## Zr3InS [Cmcm]
r2SCAN results
volume: 21.1 Å³ per atom

## Pt5YSb [P4/mmm]
r2SCAN results
field gradient Vzz (Y): -0.49 ×10²¹ V/m²
field gradient's asymmetry (Y): 0.00
field gradient Vzz (Sb): 1.74 ×10²¹ V/m²
field gradient's asymmetry (Sb): 0.00
quadrupole coupling size (Sb): 22.9 MHz
highest NQR line (Sb): 6.87 MHz

## Ni2CoV3(PO4)6 [P1]
r2SCAN+U results
formation energy: -2.28 eV per atom

## Pd6ZrTe [P4/mmm]
r2SCAN results
formation energy: -0.52 eV per atom

## MoLa2O6 [P2_1/c]
r2SCAN results
electron mass (along b): 2.0 m_e
electron mass (at 5° from the normal to the bc plane): 2.0 m_e
electron mass (at 5° from c): 4.7 m_e

## PbCs4Cl6 [R-3c]
r2SCAN+rVV10 results
volume: 37.0 Å³ per atom

## BaRu2Si2 [Fddd]
r2SCAN results
bulk modulus: 116 GPa

## Ag2CdGeS4 [Pmn21]
r2SCAN results
electron mass (along a): 0.18 m_e
electron mass (along c): 0.18 m_e
electron mass (along b): 0.19 m_e

## CaC2 [Immm]
HSE06 results
computed least direct gap: 3.78 eV
computed band gap with spin-orbit coupling: 3.78 eV

## Sr11Ru10O33 [P-1]
r2SCAN results
bulk modulus: 161 GPa

## HfNiZn2 [Cmcm]
r2SCAN results
states at Fermi level with spin-orbit coupling: 0.40 per eV per atom
cohesive energy with spin-orbit coupling: 3.68 eV/atom

## Sc2MnSn2 [C2/m]
r2SCAN results
nearest neighbours (Mn–Sn): 2.60 Å
nearest neighbours (Sc–Sn): 2.97 Å